α-cristobalite SiO2(101) with 4.9 single silanols per nm², band of the O-H stretch of OH bonded to Ru (one mode per cell) at the reacting site after the step O-Ru(C5H5)* + H2O + H2O → O-Ru(OH)* + CpH + H2O (earlier: RuCp2 binds at O-H and loses Cp as CpH), 1.6 nm² cell by DFT-PBEsol (remark: such values missed their lab check in r2SCAN+rVV10; the product may have lower forms) => vibrational frequency in the harmonic approximation 3699 cm-1
wurtzite GaN (P63mc), N on Ga's site, charge +3, Cs symmetry, local vibrational mode: the highest of 6, mainly a stretch of N-N by PBEsol at r2SCAN's lattice => vibrational frequency in the harmonic approximation 1125 cm-1
zinc-blende CdTe (F-43m), Cl on Te's site next to interstitial H, charge 0, Cs symmetry, local vibrational mode: the 2nd highest of 4, a bend or wag of H across its bonds to Cd and Cd by DFT-r2SCAN => vibrational frequency in the harmonic approximation 638 cm-1, vibrational wavenumber in the harmonic approximation using a cell with 64 sites and a single k point 617 cm-1, harmonic vibrational frequency of the deuterated defect (H → D) 457 cm-1
NH<sub>2</sub>/NH-terminated β-Si<sub>3</sub>N<sub>4</sub>(10-10) (4.5 NH<sub>2</sub> nm⁻², 4.5 NH nm⁻²), band of the antisymmetric C-H stretch of CH3 bonded to N (the 2nd highest in wavenumber of 3 such; 4 modes per cell) at the reacting site after the step N-H* + Hf(NMe2)4 → N-Hf(NMe2)3* + HNMe2, slab model with a cell area of 1.3 nm² by rev-vdW-DF2 (remark: such values missed their lab check in r2SCAN+rVV10; the product may have lower forms) => intensity-weighted centroid of the harmonic frequencies 2862 cm-1
H/Ge(110) (H-capped everywhere but the reacting site), band of the antisymmetric stretch of H bonded to B and Ge (one mode per cell) at the reacting site after the step B2H6(g) → BH3* + BH3(g) (at two bonded surface atoms (bare Ge and bare Ge)), slab model with a cell area of 1.4 nm² by r2SCAN+rVV10 (remark: the product may have lower forms) => vibrational frequency in the harmonic approximation 1393 cm-1, harmonic freq. (deuterated, H → D) 990 cm-1
clean Ru(0001), band of the antisymmetric deformation of CH3 bonded to Ru and Si (the lower in wavenumber of 2 such; 2 modes per cell) at the reacting site before the step SiMe3* → SiMe2* + Me* (earlier: SiMe3(NMe2) dissociates at its bond to NMe2), slab model with a cell area of 1.0 nm² by DFT-PBEsol (remark: such values missed their lab check in r2SCAN+rVV10) => intensity-weighted centroid of the harmonic frequencies 1219 cm-1
bare Rh(111), band of the rock of CH3 bonded to Al and Rh (the higher in wavenumber of 2 such; one mode per cell) at the reacting site after the step AlMe3 → AlMe2* + Me*, 1.0 nm² cell by r2SCAN+rVV10 (remark: such values missed their lab check in r2SCAN+rVV10; the product may have lower forms) => vibrational frequency in the harmonic approximation 718 cm-1, harmonic freq. (deuterated, H → D) 542 cm-1
amorphous InGaZnO<sub>4</sub> with 6.9 OH/nm², loss peak (mostly the antisymmetric deformation of CH3 bonded to Sn; the lower in wavenumber of 2 such) in the infrared difference spectrum (after less before, reacting groups only, field normal to the surface, 20 cm-1 line width) of the step O-SnMe3* + H2O → O-SnMe2(OH)* + CH4 (earlier: SnMe4 binds at O-H and loses Me as CH4), slab model with a cell area of 1.2 nm² by r2SCAN+rVV10 (remark: such values missed their lab check in r2SCAN+rVV10; one small patch, and a learned potential made the glass; the product may have lower forms) => vibrational frequency in the harmonic approximation 1439 cm-1
clean W(110), band of the skeletal bend at C bonded to two C, N and two W (mixed with the skeletal bend at W bonded to N and 10 W; the 2nd highest in wavenumber of 3 such; one mode per cell) at the reacting site after the step aniline → NHPh* + H* (aniline dissociates at a bond to H), slab model with a cell area of 1.1 nm² by r2SCAN+rVV10 (remark: such values missed their lab check in r2SCAN+rVV10; the product may have lower forms) => vibrational frequency in the harmonic approximation 451 cm-1, harmonic freq. (deuterated, H → D) 409 cm-1
otherwise clean Si(001)-(2×1) surface, band of the twist of SiH2 bonded to two Ge (one mode per cell) at the reacting site before the step SiH2* → SiH* + H* (bridging neighbouring atoms of two dimers in one row (Ge and Ge)), slab model with a cell area of 2.4 nm² by DFT-PBEsol => vibrational frequency in the harmonic approximation 542 cm-1
4H-carborundum (P6<sub>3</sub>mc, no. 186), C self-interstitial complexed with O in an interstitial position (C<sub>i</sub>–O<sub>i</sub>), 4H polytype, charge -2, C1 symmetry, local vibrational mode: the 2nd highest of 4 found about its light atoms by RPBE at r2SCAN's lattice => vibrational frequency in the harmonic approximation 1082 cm-1